Cu₂ZnSi₄CO₁₂F₂ in P1̄ by r2SCAN+U+rVV10 → formation energy per atom -2.37 eV per atom
Cs2Mg2Be3F12 in P213 by G0W0@r2SCAN, before the exciton → theoretical E_g (G0W0, no excitonic correction) 12.73 eV
La₂Yb₂Te₅ in C2/m by r2SCAN meta-GGA → D_calc 6.32 g/cc, energy above the lowest-energy combination of other phases 30 meV per atom, atomisation energy per atom 4.41 eV per atom, electronic density of states at the Fermi level N(E_F) 0.35 per eV per atom
NaLaRu₄As₄ in Cmmm by r2SCAN meta-GGA → D_calc 7.71 g/cc, energy above the lowest-energy combination of other phases -4 meV per atom, atomisation energy per atom 4.82 eV per atom, electronic density of states at the Fermi level N(E_F) 0.36 per eV per atom
Cs₅KAsI₃ in C2/m by r2SCAN+rVV10 → D_calc 3.85 g/cc, energy above the lowest-energy combination of other phases 38 meV per atom, atomisation energy per atom 2.46 eV per atom
Ga₂IrO₆ in C2 by HSE06 hybrid DFT → magnetic moment per atom 0.00 μB per atom
ordered Hg₀.₅Cd₀.₅Se(110) surface in I4̄2d by r2SCAN+rVV10 → surface energy σ 0.37 J m-2
RuO₂ in P4₂/mnm by r2SCAN meta-GGA → modulus of elasticity in shear 109 GPa, elastic modulus 288 GPa